Computed values

Compound	Symmetry	Case	Method	Remark	Result
trigonal HfNbInC	P-3m1	-	HSE06	-	N(E) within ~0.2 eV of EF 0.194 states/eV per atom; Hill shear modulus 109.3 GPa; polycrystalline Young's modulus (Hill) 265.3 GPa; elastic stiffness coefficient c11 314.3 GPa; elastic stiffness coefficient c12 78.37 GPa; elastic stiffness coefficient c13 82.58 GPa
orthorhombic TiVCr2N4	Pmm2	at a pressure of 4.5 GPa	r2SCAN	doubtful	N(E) within ~0.2 eV of EF 0.274 states/eV per atom; spin polarization near the Fermi level -78.54 %; maximum local spin moment 2.528 μ_B
cubic RuNiPtGa	F-43m	-	LDA	-	N(E) within ~0.2 eV of EF 1.459 states/eV per atom; mean carrier speed at the Fermi energy 1.641 10⁵ m/s
WCu4	I4/m	-	r2SCAN	-	N(E) within ~0.2 eV of EF 0.643 states/eV per atom; Hill shear modulus 35.95 GPa; polycrystalline Young's modulus (Hill) 101.6 GPa; elastic stiffness coefficient c11 260.6 GPa; elastic stiffness coefficient c12 166.8 GPa; elastic stiffness coefficient c13 160.6 GPa
tetragonal CaAgTe2	P4/mmm	-	vdW-DF-cx	-	N(E) within ~0.2 eV of EF 0.507 states/eV per atom; mean carrier speed at the Fermi energy 5.118 10⁵ m/s
rhombohedral Fe3Pt2Ni3	R3m	-	PBEsol	-	N(E) within ~0.2 eV of EF 0.995 states/eV per atom; spin polarization near the Fermi level -61.41 %; maximum local spin moment 2.749 μ_B
cubic Laves phase NbCo2	-	+3% [001] uniaxial strain	TM	-	N(E) within ~0.2 eV of EF 1.575 states/eV per atom; strain energy 9.373 meV atom⁻¹; applied uniaxial stress (σ > 0 for tension) 8.091 GPa
FeAuSb4	P2/m	-	AM05+SOC	-	N(E) within ~0.2 eV of EF 0.467 states/eV per atom
orthorhombic AgPt2CoAl4	Cmmm	-	LDA	-	N(E) within ~0.2 eV of EF 0.369 states/eV per atom
tetragonal Fe2InSi	P4/mmm	-	vdW-DF2	-	N(E) within ~0.2 eV of EF 0.937 states/eV per atom; mean carrier speed at the Fermi energy 2.555 10⁵ m/s; spin polarization near the Fermi level -51.30 %; maximum local spin moment 0.796 μ_B
trigonal ordered Ba0.5Ca0.5CuAs	P-3m1	-	r2SCAN	-	N(E) within ~0.2 eV of EF 0.098 states/eV per atom
TaFeAgO6	P312	-	PBEsol	-	N(E) within ~0.2 eV of EF 0.379 states/eV per atom; spin polarization near the Fermi level 26.66 %; maximum local spin moment 2.086 μ_B
Ti2NbRu3	Amm2	-	PBEsol	-	N(E) within ~0.2 eV of EF 0.943 states/eV per atom
cubic CaO2	Fm-3m	-	r2SCAN	doubtful: a missing or small moment may come from starting with too little spin, or none	N(E) within ~0.2 eV of EF 2.000 states/eV per atom; mean carrier speed at the Fermi energy 2.139 10⁵ m/s; ΔE (vs. I4/mmm phase) 789.7 meV atom⁻¹
tetragonal PbHgZnTe3	I4mm	at a pressure of 2 GPa	OFR2	-	N(E) within ~0.2 eV of EF 0.479 states/eV per atom
Cs2ZnCl3F2	Amm2	+1% uniaxial strain along [010], other dimensions held	r2SCAN	-	N(E) within ~0.2 eV of EF 1.022 states/eV per atom